Calculated properties

r²SCAN run on ScZrPd2Sn2 (R3m) finished: orbital-resolved DOS at EF for Sc 3d (eV⁻¹ per Sc atom) = 0.78, orbital-resolved DOS at EF for Zr 4d (eV⁻¹ per Zr atom) = 0.74, orbital-resolved DOS at EF for Pd 4d (eV⁻¹ per Pd atom) = 0.12, orbital-resolved DOS at EF for Sn 5s (eV⁻¹ per Sn atom) = 0.010, orbital-resolved DOS at EF for Sn 5p (eV⁻¹ per Sn atom) = 0.44
r²SCAN run on Gd2Pd2Pb (P4/mbm) finished: orbital-resolved DOS at EF for Gd 5d (eV⁻¹ per Gd atom) = 0.65, orbital-resolved DOS at EF for Gd 4f (eV⁻¹ per Gd atom) = 0.042, orbital-resolved DOS at EF for Pd 4d (eV⁻¹ per Pd atom) = 0.12, orbital-resolved DOS at EF for Pb 6s (eV⁻¹ per Pb atom) = 0.032, orbital-resolved DOS at EF for Pb 6p (eV⁻¹ per Pb atom) = 0.40
r2SCAN+rVV10 run on CuHg2GaSe4 (I-42m) finished: orbital-resolved DOS at EF for Cu 3d (eV⁻¹ per Cu atom) = 0.008, orbital-resolved DOS at EF for Hg 5d (eV⁻¹ per Hg atom) = 0.00, orbital-resolved DOS at EF for Ga 4s (eV⁻¹ per Ga atom) = 0.00, orbital-resolved DOS at EF for Ga 4p (eV⁻¹ per Ga atom) = 0.00, orbital-resolved DOS at EF for Se 4p (eV⁻¹ per Se atom) = 0.004
r2SCAN+rVV10 run on AcSbS (P4/nmm) finished: orbital-resolved DOS at EF for Ac 6d (eV⁻¹ per Ac atom) = 0.023, orbital-resolved DOS at EF for Ac 5f (eV⁻¹ per Ac atom) = 0.014, orbital-resolved DOS at EF for Sb 5s (eV⁻¹ per Sb atom) = 0.028, orbital-resolved DOS at EF for Sb 5p (eV⁻¹ per Sb atom) = 0.18, orbital-resolved DOS at EF for S 3p (eV⁻¹ per S atom) = 0.006